First-principles data

Crystal	Symmetry	Case	Functional	Remark	Result
Sn4SSe7	Cm	2D slab, 1 layer	HSE06+D3(BJ)	doubtful: it includes the strain energy of another functional's geometry	heat of formation -0.33 eV per atom
scandium oxide (Sc3O)	P6322	(11-20) face, 11.1 Å film	r2SCAN meta-GGA	-	average nearest-neighbour interatomic distance 2.176 Å; slab thickness between the outermost nuclei 10.05 Å; shortest interatomic distance 2.045 Å